{"compound": "non-crystalline InGaZnO₄", "system": "O atom (bonded to 1 In and 2 Ga; 3.37 Å from the defect) at interstitial H (charge +1; as a hydroxyl; nearest metals Ga at 2.3 Å, Zn at 2.5 Å, Zn at 2.5 Å, In at 2.6 Å and Zn at 2.7 Å)", "method": "r²SCAN", "remark": "such values missed their lab check; a learned potential made the glass", "electric quadrupole coupling constant C_Q of the O-17 nucleus [MHz]": 5.43, "EFG tensor asymmetry": 0.74}
{"compound": "amorphous oxide with a metal composition of In:Ga:Zn = 2:2:1", "system": "O atom (bonded to 1 Ga and 2 Zn at 1.82 to 1.97 Å), defect-free, quenched sample 6", "method": "HSE06 on r2SCAN geometries", "remark": "such values missed their lab check; a learned potential made the glass", "electric quadrupole coupling constant C_Q of the O-17 nucleus [MHz]": 4.63}
{"compound": "amorphous oxide with a metal composition of In:Ga:Zn = 3:1:2", "system": "O atom (bonded to 2 In and 1 Ga; 2.60 Å from the defect) at an O vacancy (charge 0; the missing O was bonded to 2 In, 1 Ga and 1 Zn; nearest metals In at 1.5 Å, In at 1.7 Å, Ga at 2.3 Å, Zn at 2.9 Å and Ga at 3.4 Å)", "method": "LAK on r2SCAN geometries", "remark": "such values missed their lab check; a learned potential made the glass; includes a lasting rearrangement of the glass", "electric quadrupole coupling constant C_Q of the O-17 nucleus [MHz]": 4.66}
{"compound": "a-InZnO (In:Zn = 1:3)", "system": "O atom (bonded to 1 In and 3 Zn at 1.94 to 2.11 Å), defect-free, quenched sample 1", "method": "r²SCAN", "remark": "such values missed their lab check; a learned potential made the glass", "electric quadrupole coupling constant C_Q of the O-17 nucleus [MHz]": 4.31, "EFG tensor asymmetry": 0.29}
{"compound": "amorphous oxide with a metal composition of In:Ga:Zn = 1:2:1", "system": "O atom (bonded to 2 In and 1 Ga; 3.04 Å from the defect) at an O vacancy holding one H (charge +1; as H on metal; the missing O was bonded to 2 In and 1 Ga; nearest metals In at 2.0 Å, In at 2.1 Å, Ga at 3.0 Å, In at 3.3 Å and Zn at 3.3 Å)", "method": "r²SCAN", "remark": "such values missed their lab check; a learned potential made the glass", "electric quadrupole coupling constant C_Q of the O-17 nucleus [MHz]": 5.48, "EFG tensor asymmetry": 0.51}
{"compound": "amorphous oxide with a metal composition of In:Ga:Zn = 4:1:1", "system": "O atom (bonded to 3 In and 1 Zn; 3.89 Å from the defect) at interstitial H (charge -1; as H on metal; nearest metals In at 1.8 Å, In at 2.0 Å, In at 2.9 Å, In at 3.0 Å and Ga at 3.0 Å)", "method": "r²SCAN", "remark": "such values missed their lab check; a learned potential made the glass; usually not the lowest form at this charge", "electric quadrupole coupling constant C_Q of the O-17 nucleus [MHz]": 1.86, "EFG tensor asymmetry": 0.37}
{"compound": "a-InZnO (In:Zn = 1:1)", "system": "O atom (bonded to 4 In at 2.10 to 2.26 Å), defect-free, quenched sample 4", "method": "HSE06 on r2SCAN geometries", "remark": "such values missed their lab check; a learned potential made the glass", "electric quadrupole coupling constant C_Q of the O-17 nucleus [MHz]": 2.73}
{"compound": "amorphous oxide with a metal composition of In:Ga:Zn = 2:1:2", "system": "O atom (neighbours Zn at 1.97 Å (which has 4 O), In at 2.13 Å (6 O), Zn at 2.13 Å (4 O), In at 2.15 Å (5 O); 2.89 Å from the defect) at an O vacancy (charge +2; the missing O was bonded to 2 Ga and 1 Zn; nearest metals Zn at 2.1 Å, Ga at 2.3 Å, Ga at 2.8 Å, Zn at 3.1 Å and In at 3.1 Å)", "method": "HSE06 on r2SCAN geometries", "remark": "such values missed their lab check; a learned potential made the glass", "electric quadrupole coupling constant C_Q of the O-17 nucleus [MHz]": 3.17, "EFG tensor asymmetry": 0.58}
{"compound": "a-InGaO (In:Ga = 1:5)", "system": "O atom (bonded to 2 In and 1 Ga; 2.73 Å from the defect) at an O vacancy holding one H (charge -1; as H on metal; the missing O was bonded to 3 Ga; nearest metals Ga at 1.8 Å, Ga at 1.9 Å, Ga at 2.2 Å, Ga at 3.3 Å and Ga at 3.9 Å)", "method": "r²SCAN", "remark": "such values missed their lab check; a learned potential made the glass; metals trap two of the electrons, and in HSE06 such forms are almost never as stable as charge +1", "electric quadrupole coupling constant C_Q of the O-17 nucleus [MHz]": 5.74, "EFG tensor asymmetry": 0.54}
{"compound": "amorphous In-Ga-Zn oxide (In:Ga:Zn = 1:1:2)", "system": "O atom (bonded to 1 In and 3 Zn at 2.02 to 2.17 Å), defect-free, quenched sample 2", "method": "r²SCAN", "remark": "such values missed their lab check; a learned potential made the glass", "electric quadrupole coupling constant C_Q of the O-17 nucleus [MHz]": 1.69, "EFG tensor asymmetry": 0.63}
{"compound": "amorphous oxide with a metal composition of In:Ga:Zn = 10:1:1", "system": "O atom (bonded to 3 In; 3.62 Å from the defect) at interstitial H (charge +1; as a hydroxyl; nearest metals In at 2.5 Å, In at 2.7 Å, Ga at 2.7 Å, In at 2.8 Å and In at 2.9 Å)", "method": "r²SCAN", "remark": "such values missed their lab check; a learned potential made the glass; includes a lasting rearrangement of the glass", "electric quadrupole coupling constant C_Q of the O-17 nucleus [MHz]": 3.58, "EFG tensor asymmetry": 0.55}
{"compound": "amorphous oxide with a metal composition of In:Ga:Zn = 1:3:2", "system": "O atom (bonded to 1 In, 1 Ga and 1 Zn; to 2 In and 1 Zn without the defect; 2.68 Å from the defect) at interstitial H (charge -1; as H on metal; nearest metals Zn at 1.9 Å, In at 1.9 Å, Ga at 2.6 Å, In at 2.8 Å and Zn at 2.8 Å)", "method": "LAK on r2SCAN geometries", "remark": "such values missed their lab check; a learned potential made the glass; usually not the lowest form at this charge; includes a lasting rearrangement of the glass", "electric quadrupole coupling constant C_Q of the O-17 nucleus [MHz]": 5.04}
{"compound": "amorphous oxide with a metal composition of In:Ga:Zn = 4:2:3", "system": "O atom (bonded to 2 In and 1 Ga at 1.81 to 2.12 Å), defect-free, quenched sample 5", "method": "r²SCAN", "remark": "such values missed their lab check; a learned potential made the glass", "electric quadrupole coupling constant C_Q of the O-17 nucleus [MHz]": 4.70, "EFG tensor asymmetry": 0.16}
{"compound": "a-InZnO (In:Zn = 5:1)", "system": "O atom (bonded to 1 In and 3 Zn at 1.98 to 2.22 Å), defect-free, quenched sample 2", "method": "r2SCAN with semicore states", "remark": "such values missed their lab check; a learned potential made the glass", "electric quadrupole coupling constant C_Q of the O-17 nucleus [MHz]": -3.03}
{"compound": "amorphous oxide with a metal composition of In:Ga:Zn = 1:3:6", "system": "O atom (bonded to 1 Ga and 2 Zn; 2.73 Å from the defect) at an O vacancy holding one H (charge -1; as H on metal; the missing O was bonded to 1 Ga and 3 Zn; nearest metals Ga at 1.8 Å, Zn at 1.9 Å, Zn at 2.2 Å, Zn at 2.6 Å and Zn at 3.3 Å)", "method": "HSE06 on r2SCAN geometries", "remark": "such values missed their lab check; a learned potential made the glass; metals trap two of the electrons, and in HSE06 such forms are almost never as stable as charge +1", "electric quadrupole coupling constant C_Q of the O-17 nucleus [MHz]": 4.68}
{"compound": "amorphous In-Ga-Zn oxide (In:Ga:Zn = 2:1:1)", "system": "O atom (bonded to 2 In, 1 Ga and 1 Zn; 2.89 Å from the defect) at interstitial H (charge -1; as H on metal; nearest metals Ga at 1.8 Å, In at 2.0 Å, Zn at 2.5 Å, In at 3.1 Å and Ga at 3.2 Å)", "method": "HSE06 on r2SCAN geometries", "remark": "such values missed their lab check; a learned potential made the glass; usually not the lowest form at this charge", "electric quadrupole coupling constant C_Q of the O-17 nucleus [MHz]": -3.12}